{"formula": "SiH₄* dissociation into SiH₃* + H* on the Ir(111) surface at an acac coverage of 1.9 nm⁻²", "case": "1.61 nm² cell, acac: acetylacetonate", "xc": "r2SCAN+rVV10//rev-vdW-DF2", "remark": "the same calculation in rev-vdW-DF2 missed its lab check on clean surfaces' barriers; an adsorbed state may be short-lived; it may split as it lands; the path may rise further; only an estimate, as no saddle converged", "ETS − EIS, with the adsorbed reactant as initial state [eV]": 0.20}
{"formula": "reaction Ir(CH3C(O)CHC(CH2)O)(acac)* → Ir(acac)* + CH3C(O)CHC(CH2)O* on Al/Ir-terminated IrAl(110)", "case": "acac: acetylacetonate", "xc": "optB88-vdW//rev-vdW-DF2", "remark": "the same calculation in rev-vdW-DF2 missed its lab check", "ETS − EIS, with the adsorbed reactant as initial state [eV]": 0.63}
{"formula": "I elimination from cyclo[CH(SiI)CHCHCHCH]* to cyclo[CH(Si)CHCHCHCH]* + I* on C49-TiSi₂(021) with Si termination (axes a < c < b)", "xc": "RPBE//rev-vdW-DF2", "remark": "the barrier may be too low, as DFT didn't follow the whole path", "ETS − EIS, with the adsorbed reactant as initial state [eV]": 0.53}
{"formula": "Mo(CH₂CHCHCH₂)₃* dissociation to Mo(CH₂CHCHCH₂)₂* + CH₂CHCHCH₂* on CH₂CHCHCH₂-precovered Mo(110) (1.7 CH₂CHCHCH₂ nm⁻²)", "case": "1.75 nm² of surface per periodic cell", "xc": "r2SCAN+rVV10//rev-vdW-DF2", "remark": "the same calculation in rev-vdW-DF2 missed its lab check on clean surfaces' barriers; the barrier may be far too high, as the path may not begin at the reactant's lowest pose; a lower path, on which other bonds change too, may exist; only an estimate, as no saddle converged", "ETS − EIS, with the adsorbed reactant as initial state [eV]": 2.52}
{"formula": "the reaction Co(CO)4* → Co(CO)3* + CO* on Co/Si-terminated CoSi(100) precovered with 20.5 Co per nm²", "case": "1.17 nm² cell", "xc": "optB88-vdW//rev-vdW-DF2", "remark": "the same calculation in rev-vdW-DF2 missed its lab check on clean surfaces' barriers; an adsorbed state may be short-lived; it may split as it lands", "ETS − EIS, with the adsorbed reactant as initial state [eV]": 0.03}
{"formula": "the reaction RhCl(CO)2* → RhCl(CO)* + CO* on Al/Rh-terminated RhAl(110) precovered with 5.9 Cl per nm²", "case": "1.01 nm² cell", "xc": "RPBE//rev-vdW-DF2", "remark": "an adsorbed state may be short-lived", "ETS − EIS, with the adsorbed reactant as initial state [eV]": 0.65}
{"formula": "the reaction Ni(dmap)2* → Ni(CH3N(CH3)CH2C(CH3)O)(dmap)* + H* on Al-terminated Ni2Al3(10-11)", "case": "dmap: 1-dimethylamino-2-propoxide", "xc": "r2SCAN+rVV10//rev-vdW-DF2", "remark": "the same calculation in rev-vdW-DF2 missed its lab check", "ETS − EIS, with the adsorbed reactant as initial state [eV]": 1.42, "TS energy vs. gas-phase reactant [eV]": -4.08}
{"formula": "TaCl₅* dissociation into TaCl₄* and Cl* on Si-terminated TaSi₂(101̄2) with 17.7 preadsorbed Ta atoms per nm²", "case": "1.53 nm² of surface per periodic cell", "xc": "optB88-vdW//rev-vdW-DF2", "remark": "the same calculation in rev-vdW-DF2 missed its lab check on clean surfaces' barriers; the surface itself rearranges; an adsorbed state may be short-lived; it may split as it lands; the layer has a lower arrangement that the search missed", "ETS − EIS, with the adsorbed reactant as initial state [eV]": 0.41}
{"formula": "the reaction Mo((CH3)3CNH)((CH3)3CN)N* → Mo((CH3)3CN)N* + (CH3)3CNH* on Mo/N-terminated β-Mo2N(001)", "xc": "optB88-vdW//rev-vdW-DF2", "remark": "the same calculation in rev-vdW-DF2 missed its lab check", "ETS − EIS, with the adsorbed reactant as initial state [eV]": 1.02}
{"formula": "the reaction Si3H8* → SiH3SiH2* + SiH3* on Si-terminated tetragonal MoSi2(112) precovered with 3.6 (Cp) per nm²", "case": "1.65 nm² cell", "xc": "optB88-vdW//rev-vdW-DF2", "remark": "the same calculation in rev-vdW-DF2 missed its lab check on clean surfaces' barriers; the barrier may be too high, as the path starts above the reactants' lowest state; the layer rearranges into a higher form than its reference, and a lower one may exist; the search may have missed a lower arrangement of the layer", "ETS − EIS, with the adsorbed reactant as initial state [eV]": 1.74, "TS energy vs. gas-phase reactant [eV]": 1.17}
{"formula": "decomposition of CH₃C(CH₂)NCHCH* into CH₂C(CH₂)NCHCH* and H* over Ni/Si-terminated NiSi(010) (lattice constants ordered b < a < c)", "xc": "rev-vdW-DF2", "remark": "this method missed its lab check", "ETS − EIS, with the adsorbed reactant as initial state [eV]": 0.75}
{"formula": "reaction Al(CH3)2Cl* → Al(CH3)Cl* + CH3* on Al-terminated γ-TiAl(110) precovered with 8.8 Cl per nm²", "case": "1.37 nm² of surface per periodic cell", "xc": "RPBE//rev-vdW-DF2", "remark": "the surface itself rearranges; the layer rearranges into a lower form than its reference; an adsorbed state may be short-lived; the layer has a lower arrangement that the search missed; the barrier may be far too high, as the path may not begin at the reactant's lowest pose; the saddle has no imaginary mode on a rigid slab; counts from the reactant's rearranged layer; the top may be too high, as its layer is in a higher form than the reactant's; the search may have missed a lower arrangement of the layer; may include a further rebuilding of the surface; the layer is metastable; the saddle is mainly another motion than the bond's breaking; the reactant is unbound in this method, so this means little", "ETS − EIS, with the adsorbed reactant as initial state [eV]": 3.38}